Calculated properties

| crystal | symmetry | method | remark | calculated minimum direct energy gap [eV] |
|---|---|---|---|---|
| Rb5NdO4 (rubidium neodymium oxide) | Pbca, #61 | HSE | 4f levels left out | 2.99 |